Computed values

Task: estimate the DFT-PBE result for cubic BaZrO3 (Pm-3m) (-1% biaxial strain in the (110) plane).
Answer: energy difference ΔE with respect to the unstrained lattice 2.917 meV per atom and mean in-plane normal stress in the tension-positive convention -3.096 GPa